We ran ωB97X-D3(BJ) on the SiHI₂CH₂CH₃ + Zn(C₂H₅)₂ → SiI₂(CH₂CH₃)₂ + ZnH(C₂H₅) TS (ligand exchange, gas phase) (singlet path) and found that its d(Si–H) of the breaking bond is 1.58 angstrom, its Si-H Mayer bond order (breaking bond) is 0.54, its d(Zn–C) of the breaking bond is 2.15 angstrom, its Zn-C Mayer bond order (breaking bond) is 0.43, its interatomic distance R(Si-C) of the incipient bond is 2.21 angstrom and its Mayer bond order between the bond-forming Si and C atoms is 0.62.
When the first transition state in the aqueous cleavage of the Si-H bond of Si(SiH3)2(OH)-H (a cluster model of silicon) by F⁻ with NH4⁺ (3 further explicit waters, etchant at 1 mol/L, its parts already together, associative path; at this point: Si-F forms) is calculated with B3LYP-D4/C-PCM, the Si–H distance to the leaving group is 1.529 angstrom, the modulus of the imaginary frequency ωi is 38 cm^-1, the silicon–fluorine separation along the forming bond is 2.068 angstrom and the angle of the bond being formed to the leaving-group bond is 176 degrees.
When the second transition state in the aqueous cleavage of the Si-H bond of SiF3-H by water (helped by H3PO4) (3 further explicit waters, etchant at 1 mol/L, associative path; at this point: Si-H breaks and H transfer) is calculated with B3LYP-D4/C-PCM, the Si–H distance to the leaving group is 1.697 angstrom and the modulus of the imaginary frequency ωi is 656 cm^-1.
We ran B3LYP-D4/C-PCM on the second transition state in the aqueous oxidation of the Si-H bond of Si(SiH3)2(OH)-H (a cluster model of silicon) by peracetic acid with HF (3 further explicit waters, etchant at 1 mol/L, its parts already together, multistep oxidation; at this point: 4 H transfers) and found that its Si–H distance to the leaving group is 1.482 angstrom and its modulus of the imaginary frequency ωi is 266 cm^-1.
We ran B3LYP-D4/C-PCM on the second transition state in the aqueous oxidation of the Si-H bond of Si(SiH3)2(OH)-H (a cluster model of silicon) by H2O2 with F⁻ (3 further explicit waters, etchant at 1 mol/L, its parts already together, multistep oxidation; at this point: H-O forms, Si-H breaks, O-O breaks and H transfer) and found that its Si–H distance to the leaving group is 1.606 angstrom and its modulus of the imaginary frequency ωi is 639 cm^-1.
When the transition structure for gas-phase ligand exchange, RhH(CO)₄ + SiH₃N(CH₃)₂ → Rh(N(CH₃)₂)(CO)₄ + SiH₄ (singlet path) is calculated with ωB97X-D3(BJ), the interatomic distance R(Si-H) of the incipient bond is 1.48 angstrom and the Mayer bond order between the bond-forming Si and H atoms is 0.93.
We ran ωB97X-D3(BJ) on the transition state of the gas-phase ligand exchange SiH3N(CH3)2 + Si(CH3)3(N(CH3)2) → SiH2(N(CH3)2)2 + SiH(CH3)3 (singlet path) and found that its interatomic distance R(Si-H) of the incipient bond is 1.64 angstrom and its Mayer bond order between the bond-forming Si and H atoms is 0.60.
When the second transition state in the aqueous oxidation of the Si-H bond of SiH2(NH2)-H (a cluster model of hydrogen-rich nitride or polysilazane) by peracetic acid (3 further explicit waters, etchant at 1 mol/L, multistep oxidation; at this point: H-O forms, Si-H breaks and O-O breaks) is calculated with B3LYP-D4/C-PCM, the Si–H distance to the leaving group is 1.591 angstrom and the modulus of the imaginary frequency ωi is 624 cm^-1.
We ran ωB97X-D3(BJ) on the SiH₂I₂ + H₂O₂ → SiHI₂OOH + H₂ protolysis transition state in the gas phase (singlet path) and found that its d(Si–H) of the breaking bond is 1.71 angstrom, its Si-H Mayer bond order (breaking bond) is 0.55, its d(H–O) of the breaking bond is 1.15 angstrom, its H-O Mayer bond order (breaking bond) is 0.49, its interatomic distance R(Si-O) of the incipient bond is 1.83 angstrom and its Mayer bond order between the bond-forming Si and O atoms is 0.80.
We ran B3LYP-D4/C-PCM on the first intermediate in the aqueous cleavage of the Si-H bond of Si(SiH3)2(OH)-H (a cluster model of silicon) by OH⁻ with N(CH3)4⁺ (3 further explicit waters, etchant at 1 mol/L, its parts already together, associative path; at this point: adduct) and found that its Si–H distance to the leaving group is 1.484 angstrom.
When the transition state of the gas-phase protolysis SiH(N(CH3)2)3 + N2H4 → Si(N(CH3)2)3(NHNH2) + H2 (singlet path) is calculated with ωB97X-D3(BJ), the d(Si–H) of the breaking bond is 1.95 angstrom, the Si-H Mayer bond order (breaking bond) is 0.45, the d(H–N) of the breaking bond is 1.19 angstrom, the H-N Mayer bond order (breaking bond) is 0.51, the interatomic distance R(Si-N) of the incipient bond is 1.90 angstrom and the Mayer bond order between the bond-forming Si and N atoms is 0.80.
When the gas-phase ligand exchange SiHCl3 + Ga(CH3)3 → SiCl3CH3 + GaH(CH3)2 is calculated with ωB97X-D3(BJ), the length of the reacting Si–H bond in the first reactant is 1.47 angstrom, the Si–H Mayer bond order in the first reactant (reacting bond) is 0.94, the Hirshfeld partial charge on the Si atom of the first reactant is 0.35 e, the d(Ga–C) of the reacting bond in the second reactant is 1.97 angstrom, the Mayer bond order of the second reactant's reacting gallium–carbon bond is 1.03 and the gallium partial charge in reactant 2 (Hirshfeld scheme) is 0.52 e.
When the transition state of the gas-phase silylation MoH2Cp2 + Si2Cl6 → MoH(SiCl3)Cp2 + SiHCl3 (singlet path) is calculated with ωB97X-D3(BJ), the interatomic distance R(Si-H) of the incipient bond is 2.14 angstrom and the Mayer bond order between the bond-forming Si and H atoms is 0.28.